First-principles data

1. amorphous SiO2 with 4.1 OH/nm², reaction O-H* + Ru(EtCp)(dmpd) → O-Ru(EtCp)* + Hdmpd (Ru(EtCp)(dmpd) = (2,4-dimethylpentadienyl)(ethylcyclopentadienyl)ruthenium) at a full inhibitor layer of butylphosphonic acid (bound by BuPO3H2 + OH* → PC4H10O3* + H2O; 3.4 per nm²), surface cell area 1.45 nm²: ωB97M-V//r2SCAN+rVV10 (remark: not checked against measurements; from a constrained structure, not a true saddle; one patch of a glass that a learned potential made; the slab has a lower form) transition-state energy relative to the separated reactants 2.59 eV, barrier height measured from the adsorbed state 3.57 eV, change in transition-state energy due to the inhibitor (inhibited − uninhibited, most favorable site on each) 3.04 eV